DFT results

We ran DFT (r2SCAN) on MgInAlTe4 (space group I-4) (-1% uniaxial strain along [100]) (remark: without LO-TO splitting) and found that its top optical phonon is 320 cm⁻¹.

When NbWIr2 (space group #47) is calculated with DFT-PBEsol (remark: without LO-TO splitting), the top optical phonon is 245 cm⁻¹.

We ran DFT (r2SCAN) on LaSnSbO6 (space group #149) (remark: without LO-TO splitting) and found that its top optical phonon is 671 cm⁻¹.

We ran hybrid DFT (HSE06) on Ba3SrGa4Si4 (space group #187) (-2.25% uniaxial strain along [0001]) (remark: without LO-TO splitting) and found that its top optical phonon is 355 cm⁻¹.